formula, case, theory, remark, quadrupole coupling C_Q of ¹⁷O [MHz]
low-density amorphous InGaZnO₄ (5.53 g/cm³), "O atom (bonded to 2 In and 1 Ga at 1.88 to 2.16 Å), pristine structure from quench run 3", r2SCAN with semicore states, such values missed their lab check; a learned potential made the glass, 4.79